When gaseous n-Si4H10⁺ (doublet, cation of: tetrasilane) is calculated with ωB97X-D3(BJ), the shortest Si–H bond distance is 1.477 angstrom, the r_max(Si–H) is 1.483 angstrom and the internuclear distance of the Si–Si bond is 2.389 angstrom.